1. BN [F-43m], interstitial Zn, charge +2: GGA-PBEsol (remark: from a small supercell, whose images affect the defect strongly) distance from Zn to N (the 2 nearest N) 1.74 Å, stretching force constant between Zn and N (the 2 nearest N) 27.2 eV/Å², distance from Zn to N (the 3rd to 4th nearest N) 1.91 Å, stretching force constant between Zn and N (the 3rd to 4th nearest N) 10.9 eV/Å², distance from Zn to B (the nearest B) 2.00 Å, stretching force constant between Zn and B (the nearest B) 10.1 eV/Å²
2. wurtzite GaN [P63mc], Zn on Ga's site, charge -1: GGA-PBEsol distance from Zn to N (the 4 nearest N) 2.01 Å, stretching force constant between Zn and N (the 4 nearest N) 5.3 eV/Å²